Simulation summary

r2SCAN meta-GGA predicts that an In atom (with a share of the trapped electrons; neighbours O at 2.16, 2.16, 2.20 and 2.25 Å; nearest metal Ga at 2.65 Å; 1.69 Å from the defect) at an O vacancy (charge 0; the missing O was bonded to 3 In and 1 Ga; nearest metals In at 1.7 Å, Ga at 1.8 Å, In at 2.4 Å, In at 2.6 Å and Zn at 3.3 Å) in low-density amorphous InGaZnO4 (5.53 g/cm³) (remark: a learned potential made the glass) has a number of s electrons gained within the atom's sphere on introducing the defect of 0.10.